Relaxed structures from a DFT study of interstitial Ru in Ge4Se3S (P-1)

They can include metastable forms and reference structures, such as a clean host or a free molecule. Learned potentials proposed many of the starting structures, and made any amorphous part.

A periodic cell (Ge32RuS8Se24, charge +1, atomic moments summing to 0.7 μB), relaxed in r2SCAN+rVV10 with forces of up to 0.10 eV/Å left:
65
Lattice="-11.7588 0.0165 -0.0215 3.5389 -2.9523 -10.8487 -3.7098 -11.5476 0.0072" pbc="T T T"
Ge -11.811 -13.376 -9.609
Ge -5.993 -13.381 -9.518
Ge -6.929 -7.688 -9.489
Ge -9.339 -10.517 -9.355
Ge -3.501 -10.544 -9.444
Ge -1.033 -7.699 -9.436
Ge 1.398 -4.786 -9.409
Ge -4.441 -4.727 -9.39
Se -2.542 -13.793 -9.335
Se -6.942 -5.146 -9.296
Se -6.025 -10.874 -9.17
Se -3.554 -8.022 -9.153
Se -1.091 -5.158 -9.152
Se -8.456 -13.761 -9.076
Se -0.107 -10.896 -9.145
Se -9.444 -7.971 -9.127
Se -7.679 -2.299 -7.064
S -3.055 -10.961 -7.041
S -8.927 -10.831 -6.97
Se -6.529 -7.948 -6.984
S -4.011 -5.125 -7.009
S -9.809 -4.998 -7.026
Se -1.763 -2.198 -7.01
Ge -3.047 -13.317 -6.935
Se -0.663 -8.029 -6.914
Ge -7.39 -4.809 -6.814
Ge -1.639 -4.761 -6.676
Ge -0.671 -10.574 -6.65
Ge -6.523 -10.482 -6.649
Ge -9.901 -7.5 -6.586
Ge -4.006 -7.534 -6.649
Ge -8.894 -13.225 -6.485
Ru -9.622 -2.907 -5.521
Ge -12.772 -12.459 -4.3
Ge -10.177 -9.729 -4.157
Ge -4.473 -9.655 -4.073
Ge -7.966 -6.821 -4.067
Ge -2.134 -6.847 -4.062
Ge -5.438 -3.932 -4.062
Ge -3.165 -1.129 -4.082
Se -10.263 -12.271 -3.879
Ge -10.956 -4.031 -3.898
Se -4.406 -12.184 -3.814
S -7.839 -9.413 -3.782
S -2.068 -9.254 -3.774
Se -5.42 -6.458 -3.806
Se -11.309 -6.447 -3.815
S -8.481 -4.146 -3.778
S -2.987 -3.55 -3.773
Se -9.471 -0.66 -1.816
Se -10.811 -9.348 -1.665
Se -4.952 -9.31 -1.589
Se -2.495 -6.423 -1.561
Se -11.745 -3.548 -1.648
Se -3.604 -0.701 -1.606
Ge -13.326 -9.666 -1.462
Se -8.304 -6.555 -1.504
Se -5.823 -3.591 -1.545
Ge -7.49 -9.69 -1.436
Ge -8.345 -3.978 -1.379
Ge -2.583 -3.882 -1.435
Ge -0.174 -1.013 -1.365
Ge -10.822 -6.846 -1.251
Ge -5.016 -6.784 -1.29
Ge -6.078 -1.07 -1.326

A periodic cell (Ge32RuS8Se24, charge -1, atomic moments summing to 0.7 μB), relaxed in r2SCAN+rVV10:
65
Lattice="-11.7588 0.0165 -0.0215 3.5389 -2.9523 -10.8487 -3.7098 -11.5476 0.0072" pbc="T T T"
Ge -5.916 -13.524 -9.559
Ge -7.002 -7.655 -9.623
Ge -11.753 -13.338 -9.494
Se -5.948 -10.989 -9.428
Ge -9.425 -10.587 -9.441
Ge -3.385 -10.626 -9.394
Ge -1.077 -7.731 -9.433
Ge -4.535 -4.774 -9.408
Ge 1.349 -4.753 -9.428
Se -9.496 -8.015 -9.328
Se -8.415 -13.794 -9.161
Se -2.513 -13.78 -9.176
Se -3.571 -8.051 -9.192
Se -7.04 -5.157 -9.191
Se -1.158 -5.18 -9.186
Se -0.073 -10.915 -9.001
S -3.261 -10.881 -7.066
Se -6.504 -8.14 -7.116
S -9.929 -5.16 -7.054
Se -1.818 -2.239 -7.056
S -8.732 -10.811 -7.045
S -4.093 -5.156 -7.04
Se -7.643 -2.245 -6.974
Ge -6.253 -10.678 -6.921
Se -0.609 -7.869 -6.866
Ge -9.912 -7.527 -6.903
Ge -3.035 -13.192 -6.682
Ge -4.017 -7.575 -6.678
Ge -7.558 -4.764 -6.675
Ge -1.713 -4.754 -6.693
Ge -8.844 -13.263 -6.584
Ge -12.54 -10.133 -5.692
Ru -8.465 -8.77 -5.457
Ge -10.4 -9.577 -4.347
Ge -7.943 -6.767 -4.268
Ge -5.359 -3.993 -4.164
Ge -6.94 -12.53 -4.084
Ge -4.743 -9.682 -4.14
Ge -2.103 -6.799 -4.104
Ge 0.357 -3.858 -4.109
Ge -8.974 -1.122 -4.128
Se -10.178 -12.184 -3.873
Se -4.395 -12.214 -3.863
S -7.213 -9.952 -3.868
S -2.016 -9.245 -3.786
Se -5.439 -6.532 -3.839
Se -11.357 -6.358 -3.848
S -3.028 -3.677 -3.801
S -8.984 -3.527 -3.826
Se -10.683 -9.307 -1.836
Se -8.383 -6.461 -1.786
Se -5.994 -3.586 -1.691
Se -4.778 -9.392 -1.571
Se -2.481 -6.498 -1.606
Se -11.898 -3.492 -1.645
Se -9.446 -0.622 -1.646
Ge -7.329 -9.776 -1.481
Ge -13.176 -9.636 -1.466
Ge -8.502 -3.921 -1.48
Ge -2.675 -3.925 -1.471
Se -3.535 -0.802 -1.529
Ge -10.864 -6.807 -1.379
Ge -6.061 -1.06 -1.356
Ge -0.217 -0.966 -1.361
Ge -4.965 -6.883 -1.273
